Calculations on Mg₄HfTiSe₈ (space group P222₁) with HSE06 yield a computed smallest direct gap of 1.566 eV.

Calculations on WReS2Se2 (space group Pm) with PBE+D3(BJ) yield a shortest distance from S to its first shell of neighbours of 2.363 Å and a longest distance from S to its first shell of neighbours of 2.443 Å.